First-principles data

CdGeSe2 (R3m), sheet, 1 layer / rev-vdW-DF2 / theoretical Eg: 0.26 eV
B2 caesium hydride(110) surface, 13.6 Å thin film / HSEsol / theoretical Eg: 2.72 eV [measured: CsH (Fm-3m): band gap = 4.4 eV (at zero pressure)]